Q: What does r2SCAN+U give for orthorhombic MnNb2O6 [Pbcn, no. 60]?
A: The electron density of states mass is 14 m_e, the effective density of conduction states at 300 K is 1.4e+21 per cm³, the distance to the next conduction band of its spin is 0.00 eV, the hole mass is 9.4 m_e, the hole density of states mass is 8.4 m_e and the effective density of valence states at 300 K is 6.1e+20 per cm³.